Simulation summary

## OH-terminated monoclinic HfO2(-111) (2.3 terminal and 2.3 bridging OH nm⁻²), bis(ethylcyclopentadienyl)ruthenium adsorbed, 1.31 nm² periodic slab model
transition-state theory on optB88-vdW//r2SCAN+rVV10 results
remark: not checked against measurements
Arrhenius activation energy of molecular desorption at 250 °C: 1.06 eV
log10 of the rate coefficient for molecular desorption in s⁻¹ at 150 °C: 5.2
log10 of the rate coefficient for molecular desorption in s⁻¹ at 250 °C: 7.6
log10 of the rate coefficient for molecular desorption in s⁻¹ at 350 °C: 9.2
log10 of the rate coefficient for molecular desorption in s⁻¹ at 450 °C: 10.4

## pristine TiN(100), reaction Ru(EtCp)(NC4H4) → C11H12NRu* + H* (by C-H scission, with the H going to the surface's N; Ru(EtCp)(NC4H4) = (ethylcyclopentadienyl)(pyrrolyl)ruthenium), surface cell area 1.16 nm², p = 10 Pa
transition-state theory on rev-vdW-DF2//r2SCAN+rVV10 results
remark: this method missed its lab check on sticking probabilities; a lower, reacted state exists; crowded by its periodic images; with estimated vibrations
lg(k/s⁻¹) for the reaction starting from the adsorbed state, 250 °C: 4.8

## amorphous SiO2 surface with an OH density of 4.1 nm⁻², reaction O-H* + Ru(tmm)(CO)3 → O-Ru(CO)3(tmm·H)* (Ru(tmm)(CO)3 = tricarbonyl(trimethylenemethane)ruthenium) at a full inhibitor layer of (dimethylamino)dimethyl(3,3,3-trifluoropropyl)silane (bound by SiMe2(C2H4CF3)(NMe2) + H* → SiC5H10F3* + C2H7N; 2.1 per nm²), 1.45 nm² periodic slab model
ωB97M-V//r2SCAN+rVV10 results
remark: not checked against measurements; from a constrained structure, not a true saddle; one patch of a glass that a learned potential made; the slab has a lower form
saddle-point energy relative to the isolated reactants: 0.87 eV
reaction barrier from the adsorbed state: 1.51 eV
transition-state destabilization by the inhibitor (positive if raised), inhibited minus uninhibited surface at their respective best sites: 0.74 eV